Q: What does r2SCAN+rVV10 give for AlI₃ adsorbed on the α-cristobalite SiO₂ (101) surface (4.9 single silanols nm⁻²) (coverage 0.61 × 10¹⁴ cm⁻², molecular state)?
A: The shortest Al_ads–O_surf bond distance is 1.86 Å, the shortest O-H···I hydrogen bond length, from surface H to acceptor I is 2.76 Å and the largest-magnitude change in Al-I bond length on adsorption (signed) is 0.087 Å.

Q: What does r2SCAN+rVV10 give for AlBr3 adsorbed on hydroxylated α-Al2O3(0001), with 15.3 bridging OH per nm² (coverage 0.73 per nm², intact)?
A: The shortest Al_ads–O_surf bond distance is 1.99 Å, the shortest O-H···Br hydrogen bond length, from surface H to acceptor Br is 2.17 Å and the largest-magnitude change in Al-Br bond length on adsorption (signed) is 0.235 Å.